Computed values

| Formula | Symmetry | Theory | Static dielectric constant κ |
|---|---|---|---|
| Sc10TaNb9O40 | P2 | DFT (r2SCAN) | 24.8 |
| Sm4Si2O7Se3 | I41/amd | r2SCANh | 16.7 |
| RbCuMg3Te4 | Pm | HSEsol | 6.9 |
| RbPbF3 | R3c | DFT (r2SCAN) | 11.7 |
| KCN3 | P1 | hybrid DFT (HSE06) | 5.0 |
| CsLuCdSe3 | Cmcm | HSEsol | 11.8 |
| ZnGeTe2 | I-42d | r2SCANh | 18.3 |
| TiSb2O5 | P21/m | hybrid DFT (HSE06) | 19.4 |
| Li2Sc2CO2 | R-3m | DFT (PBEsol) | 45.5 |
| Zn3Si2As6H4 | I-42d | r2SCANh | 9.6 |
| VWO5 | P-1 | r2SCAN+U, with HSE06's ε∞ | 18.6 |
| Al7O3(PO4)5 | P1 | DFT (r2SCAN) | 4.8 |